HSE06 (relaxed in HSE06) predicts that O-site N in amorphous Ga-Zn mixed oxide ([Ga]:[Zn] = 2:1) (at an O site originally bonded to Ga at 1.82 Å, Ga at 1.84 Å, Zn at 1.95 Å) (remark: a learned potential made the glass; not checked against measurements, and a related check on crystals missed; one site in one model) has an O-vacancy filling reaction energy vs. ½N₂ (q_empty = 0, q_filled = -1, E_F at CBM, favorable below zero) of -0.22 eV and an O-vacancy filling reaction energy vs. ½N₂ (q_empty = +2, q_filled = -1, E_F at CBM, favorable below zero) of -1.42 eV.